WTiO4 (Cmmm), +3% [010] uniaxial strain; DFT (PBEsol); d_max from Ti to its first coordination shell: 2.061 Å; mean ε_trans: -0.480 %